Formula & Case & Functional & Remark & Standard deviation over samples of the lowest formation energy plus long-range migration barrier (charge +2) [eV] \\
\hline
oxygen vacancy (V_O) in a-InGaZnO$_4$ & E$_F$ at the CBM, referenced to ½O$_2$ & HSE06 (relaxed in HSE06) & a learned potential made the glass; not checked against measurements & 0.17 \\